With r2SCAN, against HSE06's band edges, we obtain for As_Si in beta-triboron silicide a position of the defect's donor level below E_CBM of 0.22 eV and a min(E_T − E_V, E_C − E_T) for the deepest defect level of 0.22 eV.

With r2SCAN, against HSE06's band edges, we obtain for Cr_Ge in α-germanium(IV) nitride a position of the defect's donor level below E_CBM of 2.79 eV, an acceptor energy level E_A measured from the top of the valence band of 3.15 eV, a min(E_T − E_V, E_C − E_T) for the deepest defect level of 1.00 eV, a defect-related photoluminescence (PL) peak energy of 2.18 eV and a classical energy barrier to non-radiative capture at the defect of 1.96 eV.

Calculations on interstitial Na in orthorhombic LaGaO3 (space group Pnma) with r2SCAN, against HSE06's band edges yield a position of the defect's donor level below E_CBM of 0.54 eV and a min(E_T − E_V, E_C − E_T) for the deepest defect level of 0.54 eV.

With a hydrogen-like model (on r2SCAN+rVV10's band mass), we obtain for Zn_i in ordered Mg0.2Hg0.8S (space group I-4m2, No. 119) (remark: a hydrogen-like estimate) a position of the defect's donor level below E_CBM of 0.01 eV and a min(E_T − E_V, E_C − E_T) for the deepest defect level of 0.02 eV.

Calculations on W_Nb in monoclinic wolframite scandium orthoniobate with r2SCAN, against HSE06's band edges yield a position of the defect's donor level below E_CBM of 1.01 eV, an acceptor energy level E_A measured from the top of the valence band of 4.59 eV and a min(E_T − E_V, E_C − E_T) for the deepest defect level of 1.01 eV.

Calculations on P on Si's site in open-framework Si (Si24) (space group Cmcm) with a hydrogen-like model (on r2SCAN's band mass) (remark: a hydrogen-like estimate) yield a position of the defect's donor level below E_CBM of 0.03 eV and a min(E_T − E_V, E_C − E_T) for the deepest defect level of 0.03 eV.

Calculations on Cu_i in Sc3IrO6 (space group R-3, No. 148) with r2SCAN, against HSE06's band edges yield a position of the defect's donor level below E_CBM of 2.23 eV, an acceptor energy level E_A measured from the top of the valence band of 1.64 eV and a min(E_T − E_V, E_C − E_T) for the deepest defect level of 1.64 eV.

Calculations on Na on Zn's site in ilmenite-type ZnTiO3 (space group R-3) with r2SCAN, against HSE06's band edges yield a position of the defect's donor level below E_CBM of 4.29 eV, an acceptor energy level E_A measured from the top of the valence band of 0.48 eV and a min(E_T − E_V, E_C − E_T) for the deepest defect level of 0.48 eV.

Calculations on Zn_i in Sr6CaSn(BO3)6 (space group R-3, No. 148) with r2SCAN, against HSE06's band edges yield a position of the defect's donor level below E_CBM of 2.51 eV and a min(E_T − E_V, E_C − E_T) for the deepest defect level of 2.51 eV.

Calculations on Mn_i in MgB9N (space group R-3m, No. 166) with r2SCAN, against HSE06's band edges yield a position of the defect's donor level below E_CBM of 0.53 eV and a min(E_T − E_V, E_C − E_T) for the deepest defect level of 0.96 eV.

Calculations on Bi_S in ordered AgGaSe0.5S1.5 (space group C2, No. 5) with r2SCAN, against HSE06's band edges yield a position of the defect's donor level below E_CBM of 1.40 eV, an acceptor energy level E_A measured from the top of the valence band of 1.57 eV and a min(E_T − E_V, E_C − E_T) for the deepest defect level of 0.63 eV.

With r2SCAN, against HSE06's band edges, we obtain for Zn_i in BeGeN2 (space group Pna2_1, No. 33) a position of the defect's donor level below E_CBM of 1.86 eV, an acceptor energy level E_A measured from the top of the valence band of 3.98 eV and a min(E_T − E_V, E_C − E_T) for the deepest defect level of 1.86 eV.

Calculations on Zn_In in tetragonal indium sulphide with r2SCAN, against HSE06's band edges yield a position of the defect's donor level below E_CBM of 0.96 eV, a min(E_T − E_V, E_C − E_T) for the deepest defect level of 0.91 eV and an E_A − E_V of the dopant of 0.91 eV.

With r2SCAN, against HSE06's band edges, we obtain for Li_i in corundum-type Mg4Nb2O9 a position of the defect's donor level below E_CBM of 0.92 eV and a min(E_T − E_V, E_C − E_T) for the deepest defect level of 0.92 eV.

Calculations on H_i in brookite titania with r2SCAN, against HSE06's band edges yield a position of the defect's donor level below E_CBM of 0.12 eV, a min(E_T − E_V, E_C − E_T) for the deepest defect level of 0.12 eV and a formation energy of interstitial H⁺ with the Fermi level at the valence band maximum (H2 gas reference) of -2.25 eV.

Calculations on interstitial Al in TiGeTe6 (space group C2/m) with r2SCAN+rVV10, against HSE06's band edges yield a position of the defect's donor level below E_CBM of 0.04 eV, an acceptor energy level E_A measured from the top of the valence band of 0.52 eV and a min(E_T − E_V, E_C − E_T) for the deepest defect level of 0.04 eV.

With r2SCAN, against HSE06's band edges, we obtain for Pt_Si in 2H-carborundum (space group P6_3mc, No. 186) a position of the defect's donor level below E_CBM of 1.92 eV, an acceptor energy level E_A measured from the top of the valence band of 1.93 eV and a min(E_T − E_V, E_C − E_T) for the deepest defect level of 1.25 eV.

With r2SCAN, against HSE06's band edges, we obtain for interstitial F in Cu2CdSiSe4 (space group Pmn21) a position of the defect's donor level below E_CBM of 1.47 eV, an acceptor energy level E_A measured from the top of the valence band of 0.10 eV and a min(E_T − E_V, E_C − E_T) for the deepest defect level of 0.10 eV.

Calculations on Ir_Sn in ZnSn2O5 (space group Cmcm, No. 63) with r2SCAN, against HSE06's band edges yield a position of the defect's donor level below E_CBM of 1.10 eV and a min(E_T − E_V, E_C − E_T) for the deepest defect level of 1.10 eV.

Calculations on Na_Sr in n = 3 Ruddlesden–Popper Sr4Ti3O10 with r2SCAN, against HSE06's band edges yield a position of the defect's donor level below E_CBM of 2.78 eV, a min(E_T − E_V, E_C − E_T) for the deepest defect level of 0.58 eV and an E_A − E_V of the dopant of 0.58 eV.

Calculations on interstitial Au in Al2Ge2O7 (space group C2/c) with r2SCAN, against HSE06's band edges yield a position of the defect's donor level below E_CBM of 1.44 eV and a min(E_T − E_V, E_C − E_T) for the deepest defect level of 1.44 eV.

With r2SCAN, against HSE06's band edges, we obtain for Co_Si in KSi2P3 (space group C2/c, No. 15) a position of the defect's donor level below E_CBM of 1.19 eV, an acceptor energy level E_A measured from the top of the valence band of 0.83 eV and a min(E_T − E_V, E_C − E_T) for the deepest defect level of 0.83 eV.

With r2SCAN, against HSE06's band edges, we obtain for As_i in cubic pyrochlore scandium digermanate a position of the defect's donor level below E_CBM of 1.73 eV, an acceptor energy level E_A measured from the top of the valence band of 3.87 eV and a min(E_T − E_V, E_C − E_T) for the deepest defect level of 2.66 eV.

Calculations on N_i in β-gallium monosulfide with r2SCAN+rVV10, against HSE06's band edges yield a position of the defect's donor level below E_CBM of 2.33 eV, an acceptor energy level E_A measured from the top of the valence band of 0.42 eV and a min(E_T − E_V, E_C − E_T) for the deepest defect level of 0.42 eV.